Calculated properties

Compound & Space group & Method & Density of electronic states g(E) within roughly 0.2 eV on either side of the Fermi level [states/eV per atom] & Degree of spin polarisation around E$_F$ [%] & Maximum site-projected spin moment [μ_B] \\
\hline
CoHfRhSc & F$\bar{4}$3m, cubic & DFT-HSE06 & 0.302 & 64.37 & 1.696 \\